Q: What does HSE06 give for Sc_C in 4H-SiC (4H, Sc displaced from the h C lattice site, +3 charge state, 2 unpaired electrons, looks like an interstitial adjacent to a vacancy) (remark: from a small supercell, whose images affect the defect strongly)?
A: The on-site spring constant k_min of scandium in the most compliant direction is 16.4 eV/Å², the on-site force constant of Sc along the intermediate principal axis is 25.8 eV/Å² and the on-site spring constant k_max of scandium in the direction of greatest stiffness is 28.5 eV/Å².